Computed values

| Crystal | System | Functional | Remark | First vertical ionization energy [eV] | First adiabatic ionization energy [eV] |
|---|---|---|---|---|---|
| gaseous CuCp(NH3) | name: ammine(cyclopentadienyl)copper | ωB97M-V//ωB97X-D3(BJ) | not checked against measurements | 6.85 | 6.73 |